Calculated properties

We ran ωB97X-D3(BJ) on the reactant complex (RC) for IrF6 + (CH3)2NNH2 → Ir(CH3N(CH3)NH)F5 + HF (protolysis, gas phase) (quartet PES) and found that its d(Ir–F) for the bond broken by the reaction is 1.94 Å, its Mayer bond order of the Ir–F bond broken in the reaction is 0.64, its d(H–N) for the bond broken by the reaction is 1.02 Å, its Mayer bond order of the H–N bond broken in the reaction is 0.92, its Ir-N bond distance (bond that forms during the reaction) is 3.53 Å and its Ir-N MBO (bond formed on reaction) is 0.00.

We ran ωB97X-D3(BJ) on the transition state of the gas-phase ligand exchange Ir(CH3)3F3 + Al(CH3)3 → Ir(CH3)4F2 + Al(CH3)2F (doublet path) and found that its breaking Ir–F bond length is 1.99 Å, its MBO of the breaking Ir–F bond is 0.43, its breaking Al–C bond length is 2.00 Å, its MBO of the breaking Al–C bond is 0.93, its d(Ir–C) of the forming bond is 3.22 Å and its Mayer bond order of the developing iridium–carbon bond is 0.11.